First-principles data

Pt2HfSi (space group Pnma) by r2SCAN -> net magnetic moment 0.00 μB per atom
TiO2 (space group P-31m) by r2SCAN+U -> net magnetic moment 0.00 μB per atom
Fe$_9$Ga$_7$O$_{24}$ (space group P1, No. 1) by r2SCAN -> net magnetic moment 0.12 μB per atom
Ag$_2$BeSnTe$_4$ (space group I$\bar{4}$, No. 82) by r2SCAN -> net magnetic moment 0.00 μB per atom